Calculated properties

HSE06 run on tetragonal beryllium silver tin telluride (BeAg2SnTe4) [I-42m], Pb_Ag, site fraction 1/8 (remark: doubtful: the average over energy may be far from the value at the Fermi level itself, and can even change the other way) finished: N(E) within ~0.4 eV of E_F = 0.154 states/eV per atom
r2SCAN run on orthorhombic magnesium scandium titanium sulfide (MgScTiS4) [Imma], neutral Vac_Mg, 28 atoms/cell finished: N(E) within ~0.4 eV of E_F = 0.133 states/eV per atom, spin polarisation of the electronic states near the Fermi level = 77.98 %, cell spin magnetic moment = 2 μB, largest on-site spin moment = 0.442 μB
HSE12 run on trigonal Sc19SbGe12 [P312] finished: N(E) within ~0.4 eV of E_F = 0.379 states/eV per atom
WC run on trigonal Zr6ON [P312] finished: N(E) within ~0.4 eV of E_F = 0.737 states/eV per atom
PBEsol run on orthorhombic indium gallium arsenide (InGaAs2) [Amm2], Sn_As (next to 1 As and 5 In), site fraction 1/24 finished: N(E) within ~0.4 eV of E_F = 0.338 states/eV per atom
r2SCAN run on trigonal W2Mo4C5Si [P3m1], Sb_Si, site fraction 1/4 finished: N(E) within ~0.4 eV of E_F = 0.352 states/eV per atom
HISS run on hexagonal intermetallic Hf5Ir3 [P6_3/mcm] finished: N(E) within ~0.4 eV of E_F = 0.650 states/eV per atom
r2SCAN run on orthorhombic zirconium titanium nitride (ZrTi2N4) [Cmcm], Ga_Ti, site fraction 1/12 finished: N(E) within ~0.4 eV of E_F = 0.127 states/eV per atom
TM run on trigonal hafnium nickel telluride (Hf6NiTe2) [P31m], Br_Te, site fraction 1/6 finished: N(E) within ~0.4 eV of E_F = 0.688 states/eV per atom
HSE06+D3(BJ) run on TaW3S3Se5 [P3m1], neutral H interstitial, 36-atom cell finished: N(E) within ~0.4 eV of E_F = 0.101 states/eV per atom
HSE06+D3(BJ) run on monoclinic VSn3S3Se5 [Pm] (remark: doubtful: the run may have ended in a false, metastable or unconverged electronic or spin state) finished: N(E) within ~0.4 eV of E_F = 0.140 states/eV per atom, spin polarisation of the electronic states near the Fermi level = 64.82 %, largest on-site spin moment = 1.511 μB
PBEsol run on orthorhombic barium strontium germanide (Ba2SrGe6) [Immm] finished: N(E) within ~0.4 eV of E_F = 0.341 states/eV per atom